(0001) surface of AlN with three fluorine atoms for every four outermost aluminum atoms, surface Al atom (bonded to 3 N; 2.0 Å below the adsorbate-free surface's top heavy atom) beside intact adsorbed SiH2Cl2, coverage 1.00 per nm²; r2SCAN ΔSCF on r2SCAN+rVV10 geometries (remark: its lab check passed, but had no case like this; the slab has an unscreened polarization field; the slab's own field lowers the top's lines by roughly 0.55 eV against the substrate's; its calibration, in a metal, may not carry over; at best metastable, as a reacted form is lower; a bond of the surface opens); core-level Al 2p3/2 binding energy (from the vacuum level of the adsorbate-free surface, calibrated to one measured line): 80.73 eV
bare (0001) surface of α-Al2O3, surface Al atom (bonded to 5 O; 1.5 Å below the adsorbate-free surface's top heavy atom; one of 2 alike) beside reacted WCl6 (split into Cl5OW (with O from the slab, on Al) and Cl (on Al)), coverage 0.73 per nm²; r2SCAN ΔSCF on r2SCAN+rVV10 geometries (remark: its lab check passed, but had no case like this; its calibration, in a metal, may not carry over; other products may be lower); core-level Al 2p3/2 binding energy (from the vacuum level of the adsorbate-free surface, calibrated to one measured line): 78.67 eV